| Compound | System | Theory | Remark | V_O filling energy per ½F₂ (charge 0 vacant, +1 occupied, ε_F at the CBM, negative if energy is released) [eV] | V_O filling energy per ½F₂ (charge +2 vacant, +1 occupied, ε_F at the CBM, negative if energy is released) [eV] |
|---|---|---|---|---|---|
| substitutional fluorine impurity (F_O) in low-density (5.24 g cm⁻³) amorphous InGaZnO₄ | per-site values, averaged | HSE06 (relaxed in HSE06) | a learned potential made the glass; not checked against measurements | -4.13 | -4.65 |